First-principles data

[r2SCAN] U2MnN3 [#71]: ΔH_f = -1.39 eV atom⁻¹
[r2SCANh] MoMg3N4 [#31]: ΔH_f = -0.99 eV atom⁻¹
[r2SCAN+rVV10] ZrZn26Se27 [#216]: ΔH_f = -0.80 eV atom⁻¹
[PBEsol] Zr5CN4 [R-3m]: ΔH_f = -1.74 eV atom⁻¹
[r2SCAN] SrSn4As5 [I4/m]: ΔH_f = -0.25 eV atom⁻¹
[r2SCAN] CoRuAu2Al3 [Cmcm], no spin: ΔH_f = -0.51 eV atom⁻¹
[r2SCAN] TiZr2Hf4N8 [#139]: ΔH_f = -1.90 eV atom⁻¹
[r2SCAN] Nb2Ni5Cu [Pmm2]: ΔH_f = -0.23 eV atom⁻¹